* Ga3Se2S, free-standing 2D crystal: LDA formation energy from the elements -0.6 eV atom⁻¹
* Sn3C2Ge(11-20) surface (P3m1), 5.7 Å film: PBE near-Fermi-level density of states (DOS, window half-width ≈ 0.2 eV) 0.410 states/eV per atom
* LiCuS(11-20) surface (P6_3/mmc), 5.8 Å film: r2SCAN surface energy σ 0.7 J/m²
* Sc3AlN4 (I4/mmm), point defect In_Al, 1 in 4: r2SCAN cell length a 4.463 Å, c 8.849 Å, mean dopant-site bond length (CN = 6) 2.317 Å, change in average atomic volume 2.274 %